crystal	symmetry	system	functional	remark	result
TaNb2MoGe8	Pm	-	optB88-vdW	-	average DOS within approximately ±0.4 eV of the Fermi level 0.482 states/eV per atom
Zr2NbSe6	-	2D sheet	HSE06	doubtful	average DOS within approximately ±0.4 eV of the Fermi level 0.338 states/eV per atom
HfZrGe2	Pmc21	Pb substituting for Ge (next to 2 Ge, 4 Hf and 3 Zr), 1 in 16	HSE12s	-	average DOS within approximately ±0.4 eV of the Fermi level 0.249 states/eV per atom
AuAg14Bi	Amm2	-	PBEsol	-	average DOS within approximately ±0.4 eV of the Fermi level 0.303 states/eV per atom
Ta3Ti2V2C7	R-3m	-	LDA	-	average DOS within approximately ±0.4 eV of the Fermi level 0.367 states/eV per atom
Mg2HfCu9	R-3m	-	PBEsol	-	average DOS within approximately ±0.4 eV of the Fermi level 0.492 states/eV per atom
La2Cu2O5	Pbam	-	HSE06	-	average DOS within approximately ±0.4 eV of the Fermi level 0.182 states/eV per atom
Ba2Fe2OS2F2	I4/mmm	neutral missing sulfur atom, 36-site supercell	WC	-	average DOS within approximately ±0.4 eV of the Fermi level 0.277 states/eV per atom; spin polarization P close to the Fermi level -83.17 %; total magnetic moment per cell 30 Bohr magnetons; maximum spin magnetic moment on a single atom 3.347 Bohr magnetons
VPtGa	Cmcm	-	HSE06	-	average DOS within approximately ±0.4 eV of the Fermi level 0.275 states/eV per atom; maximum spin magnetic moment on a single atom 2.162 Bohr magnetons
In8N5As3	P3m1	neutral missing indium atom (site 4 of 8), 48-site supercell	r2SCAN+SOC	-	average DOS within approximately ±0.4 eV of the Fermi level 0.127 states/eV per atom
HfIr6Ga5	Immm	neutral interstitial hydrogen, 24-site supercell	PBEsol	-	average DOS within approximately ±0.4 eV of the Fermi level 0.268 states/eV per atom
Ti2NbRh3	P4/mmm	-	rMS-RPBEl	-	average DOS within approximately ±0.4 eV of the Fermi level 0.919 states/eV per atom
Au2Zn3	P-3m1	Ni substituting for Au, 1 in 18	rev-vdW-DF2	-	average DOS within approximately ±0.4 eV of the Fermi level 0.348 states/eV per atom
Sr3Cu2Zn2As4	P-3m1	-	SOGGA	-	average DOS within approximately ±0.4 eV of the Fermi level 0.106 states/eV per atom
Sr3AuSn3	P-1	neutral interstitial helium, 28-site supercell	r2SCAN	-	average DOS within approximately ±0.4 eV of the Fermi level 0.274 states/eV per atom
Y4As3Sb	Cmmm	neutral Y vacancy (next to 4 As and 2 Sb), 32-atom cell	PBEsol	-	average DOS within approximately ±0.4 eV of the Fermi level 0.301 states/eV per atom
TiTa5	P2_1/m	tungsten atom occupying a titanium lattice site, substitution level 1/4	HSEsol	-	average DOS within approximately ±0.4 eV of the Fermi level 1.085 states/eV per atom
MgLa2MoO6	C2/m	gold atom occupying a magnesium lattice site, substitution level 1/4	PBEsol	-	average DOS within approximately ±0.4 eV of the Fermi level 0.337 states/eV per atom; spin polarization P close to the Fermi level 85.63 %; total magnetic moment per cell 7 Bohr magnetons; maximum spin magnetic moment on a single atom 0.911 Bohr magnetons
NbIr	P4/mmm	rhodium atom occupying a niobium lattice site, 12.5% Rh doping	rev-vdW-DF2	-	average DOS within approximately ±0.4 eV of the Fermi level 0.803 states/eV per atom
Li2CaAg2As2	R-3m	-	HSE06	-	average DOS within approximately ±0.4 eV of the Fermi level 0.056 states/eV per atom
CaY2Cu6	P6/mmm	neutral missing yttrium atom, 27-site supercell	HSE06	-	average DOS within approximately ±0.4 eV of the Fermi level 0.436 states/eV per atom
CmSe2	P4/nmm	bromine atom occupying a selenium lattice site (8-fold site), substitution level 1/16	r2SCAN	-	average DOS within approximately ±0.4 eV of the Fermi level 0.163 states/eV per atom; spin polarization P close to the Fermi level -9.88 %; maximum spin magnetic moment on a single atom 6.804 Bohr magnetons
Cr23C6	Fm-3m	magnesium atom occupying a chromium lattice site (4-fold site), substitution level 1/23	MS-B86bl	-	average DOS within approximately ±0.4 eV of the Fermi level 0.843 states/eV per atom
ZrCrB	P4/nmm	-	optB88-vdW	-	average DOS within approximately ±0.4 eV of the Fermi level 0.638 states/eV per atom
MgV2O4	I4_1/amd	indium atom occupying a magnesium lattice site, substitution level 1/4	BEEF-vdW	not the ground state	average DOS within approximately ±0.4 eV of the Fermi level 0.556 states/eV per atom; spin polarization P close to the Fermi level 93.01 %; total magnetic moment per cell 17 Bohr magnetons; maximum spin magnetic moment on a single atom 1.980 Bohr magnetons
Ru4Co3Au2	Fmm2	-	LDA	not the ground state	average DOS within approximately ±0.4 eV of the Fermi level 1.301 states/eV per atom; spin polarization P close to the Fermi level -5.24 %; maximum spin magnetic moment on a single atom 1.262 Bohr magnetons
Cu2Ti3CrS8	R-3m	neutral chromium-on-titanium antisite, 28-site supercell	r2SCAN	not the ground state	average DOS within approximately ±0.4 eV of the Fermi level 0.281 states/eV per atom; maximum spin magnetic moment on a single atom 2.839 Bohr magnetons
LaYAg2O2	Imma	-	LAK	-	average DOS within approximately ±0.4 eV of the Fermi level 0.204 states/eV per atom
Cu2Al3	P-3m1	zirconium atom occupying an aluminum lattice site (6-fold site), substitution level 1/27	PBEsol	-	average DOS within approximately ±0.4 eV of the Fermi level 0.334 states/eV per atom
Ti6CuZn	P4/mmm	-	HISS	-	average DOS within approximately ±0.4 eV of the Fermi level 0.851 states/eV per atom
Ga2GeBi	I-42d	neutral Ar interstitial, 32-atom cell	HSE06	-	average DOS within approximately ±0.4 eV of the Fermi level 0.277 states/eV per atom
V3W2Al	P4/mmm	-	r2SCAN	doubtful: the average over energy may be far from the value at the Fermi level itself, and can even change the other way	average DOS within approximately ±0.4 eV of the Fermi level 0.773 states/eV per atom